{"compound": "amorphous In-Ga-Zn-O (In:Ga:Zn = 1:3:2)", "system": "Ga atom (bonded to 3 O and 1 H; to 4 O without the defect; 1.74 Å from the defect) at an O vacancy holding one H (charge +1; as H on metal; the missing O was bonded to 1 In and 2 Ga; nearest metals Ga at 1.9 Å, Ga at 1.9 Å, In at 2.7 Å, Zn at 3.4 Å and In at 3.5 Å)", "method": "DFT-r2SCAN", "remark": "such values missed their lab check; a learned potential made the glass", "⁷¹Ga C_Q [MHz]": 27.2, "asymmetry η_Q of the quadrupole coupling tensor": 0.14}
{"compound": "amorphous In-Ga-Zn oxide (In:Ga:Zn = 1:3:6)", "system": "Ga atom (bonded to 5 O at 1.86 to 2.03 Å), defect-free, quenched sample 2", "method": "DFT-r2SCAN", "remark": "such values missed their lab check; a learned potential made the glass", "⁷¹Ga C_Q [MHz]": -13.2, "asymmetry η_Q of the quadrupole coupling tensor": 0.72}
{"compound": "amorphous In-Ga-Zn-O (In:Ga:Zn = 1:4:1)", "system": "Ga atom (bonded to 5 O at 1.90 to 1.99 Å), quenched, defect-free, sample ID 2", "method": "r2SCAN with semicore states", "remark": "such values missed their lab check; a learned potential made the glass", "⁷¹Ga C_Q [MHz]": 22.6}
{"compound": "amorphous InGaZnO4 of low density (5.24 g/cm³)", "system": "Ga atom (bonded to 4 O; 2.70 Å from the defect) at interstitial H (charge -1; as H on metal; nearest metals Zn at 1.6 Å, Zn at 2.6 Å, Ga at 2.7 Å, Zn at 3.1 Å and In at 3.1 Å)", "method": "HSE06 on r2SCAN geometries", "remark": "such values missed their lab check; a learned potential made the glass; usually not the lowest form at this charge", "⁷¹Ga C_Q [MHz]": 18.7}
{"compound": "amorphous ternary oxide containing indium and gallium in a mole ratio of 1 to 5", "system": "Ga atom (bonded to 5 O at 1.88 to 2.02 Å) (the lower in coupling of 2 such), quenched, defect-free, sample ID 2", "method": "DFT-r2SCAN", "remark": "such values missed their lab check; a learned potential made the glass; the sign means little, as η is near 1", "⁷¹Ga C_Q [MHz]": -17.3, "asymmetry η_Q of the quadrupole coupling tensor": 0.94}
{"compound": "Ga2O3 (amorphous)", "system": "Ga atom (bonded to 5 O at 1.80 to 2.22 Å), quenched, defect-free, sample ID 3", "method": "LAK on r2SCAN geometries", "remark": "such values missed their lab check; a learned potential made the glass", "⁷¹Ga C_Q [MHz]": 23.9}
{"compound": "amorphous In-Ga-Zn-O (In:Ga:Zn = 10:1:1)", "system": "Ga atom (bonded to 4 O; 3.15 Å from the defect) at interstitial H (charge -1; as H on metal; nearest metals In at 1.9 Å, In at 2.3 Å, In at 2.9 Å, Ga at 3.1 Å and Ga at 3.4 Å)", "method": "HSE06 on r2SCAN geometries", "remark": "such values missed their lab check; a learned potential made the glass; usually not the lowest form at this charge", "⁷¹Ga C_Q [MHz]": -15.8}
{"compound": "amorphous In-Ga-Zn-O (In:Ga:Zn = 1:1:2)", "system": "Ga atom (bonded to 5 O; to 4 O without the defect; 3.80 Å from the defect) at an O vacancy (charge 0; the missing O was bonded to 2 Ga and 1 Zn; nearest metals Ga at 1.5 Å, Ga at 1.8 Å, Ga at 3.2 Å, Zn at 3.3 Å and Zn at 3.4 Å)", "method": "DFT-r2SCAN", "remark": "such values missed their lab check; a learned potential made the glass; includes a lasting rearrangement of the glass", "⁷¹Ga C_Q [MHz]": 12.9, "asymmetry η_Q of the quadrupole coupling tensor": 0.38}
{"compound": "amorphous Ga-Zn oxide (Ga:Zn = 5:1)", "system": "Ga atom (bonded to 4 O; 3.63 Å from the defect) at an O vacancy holding two H (charge +2; as one H on metal and a hydroxyl; the missing O was bonded to 2 Ga and 2 Zn; nearest metals Ga at 1.8 Å, Zn at 2.2 Å, Ga at 2.3 Å, Zn at 2.5 Å and Ga at 3.2 Å)", "method": "DFT-r2SCAN", "remark": "such values missed their lab check; a learned potential made the glass", "⁷¹Ga C_Q [MHz]": 11.1, "asymmetry η_Q of the quadrupole coupling tensor": 0.64}
{"compound": "amorphous ternary oxide containing indium and gallium in a mole ratio of 2 to 1", "system": "Ga atom (bonded to 4 O; 2.87 Å from the defect) at an O vacancy holding one H (charge +1; as H on metal; the missing O was bonded to 3 In and 1 Ga; nearest metals In at 2.1 Å, Ga at 2.1 Å, In at 2.4 Å, In at 2.6 Å and In at 3.3 Å)", "method": "HSE06 on r2SCAN geometries", "remark": "such values missed their lab check; a learned potential made the glass", "⁷¹Ga C_Q [MHz]": 17.1}
{"compound": "amorphous In-Ga-Zn-O (In:Ga:Zn = 4:2:3)", "system": "Ga atom (bonded to 5 O at 1.87 to 1.99 Å), quenched, defect-free, sample ID 6", "method": "LAK on r2SCAN geometries", "remark": "such values missed their lab check; a learned potential made the glass", "⁷¹Ga C_Q [MHz]": 14.3}
{"compound": "amorphous In-Ga-Zn-O (In:Ga:Zn = 1:1:4)", "system": "Ga atom (bonded to 4 O at 1.80 to 1.87 Å), quenched, defect-free, sample ID 3", "method": "DFT-r2SCAN", "remark": "such values missed their lab check; a learned potential made the glass", "⁷¹Ga C_Q [MHz]": -17.3, "asymmetry η_Q of the quadrupole coupling tensor": 0.65}